Simulation summary

| compound | space group | system | theory | remark | isotropic ¹⁷O hyperfine constant A_iso [MHz] | ¹⁷O dipolar hyperfine coupling T (A∥ = a_iso + 2T) [MHz] |
|---|---|---|---|---|---|---|
| HfZrO4 | Pc | Cr on Hf's site, polar orthorhombic phase, Hf and Zr in alternate (001) planes, charge -1, spin 3/2, about C1 symmetry, nucleus: O with 1 Cr at 2.00 Å, 1 Hf at 2.03 Å and 1 Zr at 2.15 Å, 2.0 Å from the atom with the most spin | r2SCAN on HSE06 geometries | in a test radical the isotropic part was over 25% off the all-electron value | 1.09 | 1.26 |